First-principles data

With r²SCAN+rVV10, we obtain for GeSbTe$_{3}$ (R-3, #148) a conduction-band effective mass parallel to the ab plane of 0.10 m_0 and an electron effective mass along c of 0.24 m_0. Calculations on Y2Ir7 (R-3m) with DFT (r2SCAN) yield a number of electrons in occupied 4d states per Y atom of 2.1, a band center ε_4d − E$_{F}$ of occupied Y states of -2.82 eV, a number of electrons in occupied 5d states per Ir atom of 7.9 and a band center ε_5d − E$_{F}$ of occupied Ir states of -3.16 eV.